Simulation summary

A (001) slab of Y₃Sc₂ in C2/c, monoclinic (12.4 Å thick film) was studied in PET-MAD-S 1.6 (machine-learned potential), where its γ_surf equals 1.3 J m⁻².
Within PBEsol, a (100) slab of ZrTiSi in P4/nmm, tetragonal (5.6 Å thick film) is found to have a γ_surf of 2.4 J m⁻².
A (100) slab of Rh₂Pt in I4/mmm, tetragonal (4.1 Å thick film) was studied in MACE-MPA-0 (machine-learned potential), where its γ_surf equals 2.1 J m⁻².
Within PBEsol, the (110) surface of Ta3Mo3C4 in P4mm (8.8 Å film) is found to have a γ_surf of 1.9 J m⁻².
Within r2SCAN, a (112̄0) slab of CdCN₂ in R3̄m, rhombohedral (12.3 Å thick film) is found to have a γ_surf of 0.6 J m⁻².
Within r2SCAN, a (112̄0) slab of HfTe in P6̄m2, hexagonal (9.2 Å thick film) is found to have a γ_surf of 1.1 J m⁻².
A (100) slab of Sc₂Co₂Si in Immm, orthorhombic (5.6 Å thick film) was studied in MACE-MPA-0 (machine-learned potential), where its γ_surf equals 1.8 J m⁻².
A (100) slab of Mn₂AlSi in I4/mmm, tetragonal (5.6 Å thick film) was studied in PBEsol, where its γ_surf equals 2.0 J m⁻².
Within LDA, a (010) slab of MoNiB₂ in P2₁/m, monoclinic (9.1 Å thick film) (remark: doubtful: it includes the strain energy of another functional's geometry) is found to have a γ_surf of 3.8 J m⁻².
Within PBEsol, a (100) slab of MgMnGe in P4/nmm, tetragonal (5.7 Å thick film) is found to have a γ_surf of 1.5 J m⁻².
The (11-20) surface of TiNbC in R3m (6.2 Å film) was studied in r2SCAN, where its γ_surf equals 3.1 J m⁻².
Within rev-vdW-DF2, a (101̄1) slab of La₂Pd₆Zn in P3̄m1, trigonal (7.6 Å thick film) (remark: doubtful: it includes the strain energy of another functional's geometry) is found to have a γ_surf of 1.5 J m⁻².
A (100) slab of Co₂Pt₅Ni₃ in C2/m, monoclinic (12.2 Å thick film) was studied in r2SCAN, where its γ_surf equals 2.3 J m⁻².
Within PET-OMAD-S (machine-learned potential), the (11-20) surface of RbNbCl6 in R-3 (14.1 Å film) is found to have a γ_surf of 0.0 J m⁻².
Within PBEsol, a (100) slab of Zr₆C₂N in P4₂/mnm, tetragonal (10.8 Å thick film) is found to have a γ_surf of 2.5 J m⁻².
The (10-10) surface of Ti3AgTe6 in R-3 (7.6 Å film) was studied in HSE12s (remark: doubtful: it includes the strain energy of another functional's geometry), where its γ_surf equals 0.4 J m⁻².
A (001) slab of FeAu₄ in I4/mmm, tetragonal (9.9 Å thick film) was studied in HSE06 (remark: doubtful: it includes the strain energy of another functional's geometry), where its γ_surf equals 0.9 J m⁻².
Within HISS+SOC, a (001) slab of rock salt SrPo (6.8 Å thick film) (remark: doubtful: it includes the strain energy of another functional's geometry) is found to have a γ_surf of 0.3 J m⁻².
Within r2SCAN, a (100) slab of Sc₂AlN₃ in P2₁/m, monoclinic (16.0 Å thick film) is found to have a γ_surf of 3.8 J m⁻².
Within r²SCAN+rVV10, a (112̄0) slab of CaVB₄ in P6/mmm, hexagonal (9.1 Å thick film) (remark: doubtful: it includes the strain energy of another functional's geometry) is found to have a γ_surf of 2.3 J m⁻².
Within rev-vdW-DF2, a (110) slab of Ta₂CN in Cmc2₁, orthorhombic (8.2 Å thick film) (remark: doubtful: it includes the strain energy of another functional's geometry) is found to have a γ_surf of 3.2 J m⁻².
Within MACE-MPA-0 (machine-learned potential), a (111) slab of Mg₂Sc₆N in Fm3̄m, cubic (15.7 Å thick film) is found to have a γ_surf of 1.1 J m⁻².
Within PET-OMat-S (machine-learned potential), a (112̄0) slab of TaCrAlC in P6̄m2, hexagonal (6.0 Å thick film) is found to have a γ_surf of 2.5 J m⁻².
A (110) slab of WMo₉ in P4/mmm, tetragonal (8.9 Å thick film) was studied in EAM (force field), where its γ_surf equals 2.2 J m⁻².